DFT results

monoclinic Na₃BP₂ (P2₁/c) by HSE06+D3 => magnetic moment per atom 0.00 μB per atom
Au (Fm-3m), (211) surface by r2SCAN meta-GGA => vacuum work function 5.08 eV; vs experimental value: Au (Fm-3m): work function 5.1 eV (approximate)